Simulation summary

Pd<sub>3</sub>Bi<sub>2</sub>S<sub>2</sub> [C2/m, no. 12] by DFT (PBE) -> mean distance between the palladium site and the 2 closest atoms 2.355 angstrom